DFT results

| Formula | Symmetry | Theory | ρ(300 K) [micro-ohm cm] |
|---|---|---|---|
| hexagonal Sc2ZnAl3 | P63/mmc | r²SCAN | 32 |
| Mg2Hf4CN | P-3m1 | PBEsol | 24 |